compound & space group & case & theory & remark & bond length d of the most stretched Ta–Ta pair at a tensile strain of 9.4% [angstrom] & bond length d of the most stretched Ta–Ta pair at a tensile strain of 10% [angstrom] & bond length d of the most stretched Ta–Ta pair at a tensile strain of 12.5% [angstrom] & bond length d of the most stretched Ta–Ta pair at a tensile strain of 15% [angstrom] & bond length d of the most stretched Ta–Ta pair at a tensile strain of 17.5% [angstrom] & bond length d of the most stretched Ta–Ta pair at a tensile strain of 20% [angstrom] \\
\hline
tantalum (Ta) & No. 229 & under [111] uniaxial tensile stress & r2SCAN meta-GGA & the structure may change to another form before the highest stress & 3.129 & 3.146 & 3.218 & 3.289 & 3.361 & 3.432 \\